Simulation summary

## Ga2NP (R3m), (11-20) surface, 3.5 Å film
optB88-vdW results
remark: doubtful: it includes the strain energy of another functional's geometry
γ_surf: 0.57 J/m2

## ordered Ge0.25Si0.75 (P3m1, no. 156), point defect V_{Si}× (next to 1 Ge and 3 Si), 72-atom host supercell, Si-rich regime
r2SCAN+rVV10 results
remark: doubtful
defect formation enthalpy ΔH_f: 3.42 eV

## TiPtSi2 (Pmn21), (100) surface, 5.3 Å film
DFT (PBE) results
calculated band gap: 0.00 eV

## scandium tantalum oxide ScTaO4 (C2/c, no. 15), (010)-oriented surface, d_slab = 10.8 Å
DFT (PBE) results
ionisation energy: 6.53 eV

## intermetallic RuNi(10-10) (R-3m, no. 166), d_slab = 6.0 Å
MACE-MPA-0 (machine-learned potential) results
γ_surf: 2.42 J/m2

## ordered Hf0.5Ti0.5C (Pmmn, no. 59), point defect Mn_{Ti}, 1 out of 8
DFT (PBE) results
remark: doubtful: a missing or small moment may come from starting with too little spin, or none
energy of substitution: 3.54 eV

## Hg4ZnSe5 (R3m), (11-20) surface, 4.3 Å film
RPBE results
calculated minimum direct band gap: 1.799 eV

## tungsten molybdenum silicide W2MoSi6 (C222, no. 21), (001)-oriented surface, d_slab = 6.6 Å
MACE-MPA-0 (machine-learned potential) results
γ_surf: 1.79 J/m2